Relaxed structures from a DFT study of the reaction Si2Cl6 → SiCl3* + SiCl3* (dissociative adsorption; SiCl3 = trichlorosilyl) on Mo(110), with half a layer of O in threefold hollows (2×1)

They can include metastable forms and reference structures, such as a clean host or a free molecule. Learned potentials proposed many of the starting structures, and made any amorphous part.

A slab (Cl6Mo64O8Si2), relaxed in r2SCAN+rVV10 with the first 32 atoms held:
80
Lattice="10.8912 0 0 -3.6304 10.2683 0 0 0 25" pbc="T T F"
Mo 0.908 1.284 6
Mo 3.63 1.284 6
Mo 6.353 1.284 6
Mo 9.076 1.284 6
Mo 0 3.851 6
Mo 2.723 3.851 6
Mo 5.446 3.851 6
Mo 8.168 3.851 6
Mo -0.908 6.418 6
Mo 1.815 6.418 6
Mo 4.538 6.418 6
Mo 7.261 6.418 6
Mo -1.815 8.985 6
Mo 0.908 8.985 6
Mo 3.63 8.985 6
Mo 6.353 8.985 6
Mo 0 0 8.223
Mo 2.723 0 8.223
Mo 5.446 0 8.223
Mo 8.168 0 8.223
Mo -0.908 2.567 8.223
Mo 1.815 2.567 8.223
Mo 4.538 2.567 8.223
Mo 7.261 2.567 8.223
Mo -1.815 5.134 8.223
Mo 0.908 5.134 8.223
Mo 3.63 5.134 8.223
Mo 6.353 5.134 8.223
Mo -2.723 7.701 8.223
Mo 0 7.701 8.223
Mo 2.723 7.701 8.223
Mo 5.446 7.701 8.223
Mo 3.608 1.299 10.432
Mo 9.063 1.299 10.432
Mo 2.706 3.868 10.443
Mo 8.146 3.871 10.417
Mo 1.803 6.439 10.416
Mo 7.245 6.433 10.436
Mo 0.898 8.998 10.432
Mo 6.341 9.003 10.426
Mo 0.908 1.295 10.486
Mo 6.346 1.29 10.477
Mo -0.001 3.859 10.491
Mo 5.443 3.863 10.485
Mo -0.91 6.425 10.474
Mo 4.54 6.425 10.491
Mo -1.821 8.992 10.484
Mo 3.629 8.992 10.477
Mo 5.329 0.088 12.623
Mo 10.79 0.07 12.628
Mo 4.422 2.639 12.629
Mo 9.836 2.672 12.59
Mo 3.481 5.239 12.619
Mo 8.972 5.212 12.628
Mo 2.634 7.753 12.637
Mo 8.05 7.786 12.639
Mo 1.834 2.525 12.711
Mo 7.293 2.532 12.686
Mo 0.934 5.091 12.682
Mo 6.381 5.107 12.701
Mo 0.023 7.664 12.678
Mo 5.452 7.667 12.659
Mo -0.882 10.232 12.691
Mo 4.561 10.217 12.689
O 1.313 0.891 13.815
O 6.777 0.905 13.796
O 5.849 3.454 13.792
O -0.478 6.034 13.795
O -1.389 8.603 13.803
O 4.052 8.607 13.81
O 0.455 3.411 14.133
O 5.047 5.999 14.139
Si 0.451 3.183 15.754
Si 5.036 6.228 15.758
Cl 10.096 1.644 16.198
Cl 6.27 7.781 16.195
Cl 3.133 6.632 16.327
Cl 2.344 2.795 16.367
Cl 5.694 4.594 16.739
Cl -0.227 4.833 16.696
